First-principles data

When IrLa$_{4}$PS$_{2}$ [P2/m] is calculated with r2SCAN+rVV10, the calculated band gap including spin-orbit coupling is 0.00 eV.

When 151Eu Mössbauer spectroscopy of EuKMnO$_{3}$ [Cmcm] is calculated with DFT (r2SCAN), the Eu IS vs. EuF$_{3}$ is -1.9 mm/s.

When Rb4PbNp3O12 [Im-3m] is calculated with DFT (r2SCAN), the cell volume per atom is 17 Å³/atom.

We ran r2SCAN+rVV10 on C28H32Cl2MnN8O2 [P-1] and found that its calculated min. direct gap is 2.26 eV.

When Rb2KRuF6 [C2/m] is calculated with DFT (r2SCAN), the magnetic polarization J is 0.065 T.

When Cs$_{2}$IrK$_{2}$O$_{6}$ [C2/m] is calculated with DFT (r2SCAN), the hole mass along the b-axis is 7.5 mₑ and the m* of holes at 2° from the a-axis is 21 mₑ.

We ran r2SCAN+rVV10 on CaI$_{2}$·4H$_{2}$O [P2$_{1}$/c] and found that its E above hull is 7 meV per atom, its cohesive energy is 3.60 eV per atom, its density ρ is 2.70 g/cm3 and its E$_{form}$ (SOC) is -1.245 eV per atom.

We ran DFT (r2SCAN) on Mg$_{4}$Zn$_{3}$ [I4/mmm] and found that its color coordinate L* is 94, its CIELAB a* is 0.00, its b* is -1 and its chroma in the CIE L*a*b* colour space is 1.

We ran DFT (r2SCAN) on CrIr$_{2}$ [Pnma] and found that its magnetic moment per atom is 0.0 μB/atom.

When Cu$_{3}$Li$_{4}$MnO$_{16}$P$_{4}$ [Pm] is calculated with r2SCAN+U, the E above hull is 12 meV per atom and the density ρ is 3.80 g/cm3.

When CsTaS3 [Pnma] is calculated with r2SCAN+rVV10, the mean Bader atomic volume of cesium is 36.5 Å³, the mean Bader atomic volume of tantalum is 12.8 Å³ and the mean Bader atomic volume of sulfur is 31.6 Å³.

We ran r2SCAN+rVV10 shifted to the HSE06 gap on CeEr$_{2}$K$_{2}$S$_{6}$ [C2/m] (remark: 4f levels left out) and found that its calculated absorption threshold measured from the band-gap energy is 0.20 eV, its direct absorption edge (α = 10 μm⁻¹) is 2.88 eV, its α$_{dir}$(589 nm) is 0.00 per μm and its theoretical maximum power conversion efficiency of a 0.5 μm thick solar cell from direct absorption is 8.2 %.

When Co$_{2}$TaTe$_{2}$ [Pnma] is calculated with r2SCAN+rVV10, the density of states at the Fermi level is 0.29 per eV per atom.

When Tl2Co3Br8 [C2/m] is calculated with r2SCAN+U+rVV10, the valence-band separation E$_{v1}$ − E$_{v2}$ within the VBM spin channel is 0.04 eV.

We ran DFT (r2SCAN) on CeIn2WO8 [Cmmm] and found that its In 5p orbital occupancy per atom is 0.7, its normalized first moment of the occupied In 5p projected density of states about the VBM is -3.40 eV, its W 5d orbital occupancy per atom is 3.0, its normalized first moment of the occupied W 5d projected density of states about the VBM is -4.31 eV, its O 2p orbital occupancy per atom is 4.8 and its normalized first moment of the occupied O 2p projected density of states about the VBM is -2.32 eV.

We ran r2SCAN+rVV10 on Ag$_{2}$CaSb$_{2}$Sr [P-3m1] and found that its cell volume per atom is 27 Å³/atom.